{"compound": "bare Cu(111)", "system": "surface Cu atom (bonded to 9 Cu, and to Ru of the adsorbate; level with the adsorbate-free surface's top heavy atom) beside reacted tricarbonyl(1,3-cyclohexadiene)ruthenium (split into C8H8O2Ru (on Cu) and CO (on Cu)), coverage 1.14 per nm²", "method": "r2SCAN on r2SCAN+rVV10 geometries", "remark": "other products may be lower", "atoms-in-molecules (AIM) charge on Cu in the ground state [e]": -0.06, "atoms-in-molecules (AIM) charge on Cu with the core vacancy present and its charge counted [e]": 0.44}
{"compound": "reaction SiI* + H* → HI* + Si* on Si-terminated Mo3Si(110)", "method": "optB88-vdW//rev-vdW-DF2", "remark": "not checked against measurements", "surface reaction energy ΔE, each adsorbate in its own cell [eV]": 0.60}
{"compound": "hexagonal TiB2", "space_group": "P6/mmm", "system": "B-site Cu, rich conditions defined by equilibrium with the elemental solids or by vacancy formation energies falling to zero, other intermetallic or compound phases disregarded", "method": "PBEsol on r2SCAN geometries", "remark": "not checked against measurements; may not be converged with the cell's size", "E_sol(Cu), Ti-rich, μ_Cu = E_bulk(Cu) [eV]": 1.93, "E_sol(Cu), B-rich, μ_Cu = E_bulk(Cu) [eV]": 3.63}
{"compound": "cleavage of the Si–C bond in Si(CH2SiH3)(OH)2-CH2SiH3 (model cluster for SiC or SiCO) by aqueous OH⁻", "system": "3 further explicit waters, etchant at 1 mol/L, associative path", "method": "LC-ωPBE-D3(BJ)/SMD//B3LYP-D4", "remark": "this method missed its lab check", "G(reactant complex) − G(separated reactants) at 25 °C [kJ/mol]": -6.2, "activation free energy from the separated reactants to the first transition state (Si–O bond formation) at 25 °C [kJ/mol]": 64.3, "ΔG_IM relative to the sum of the isolated reactants (adduct intermediate, T = 25 °C) [kJ/mol]": 46.3, "ΔG of TS2 vs. separated reactants (Si–C cleavage + H transfer, 25 °C) [kJ/mol]": 121.1, "G_rel of the product complex (25 °C, reference: infinitely separated reactants) [kJ/mol]": -79.9}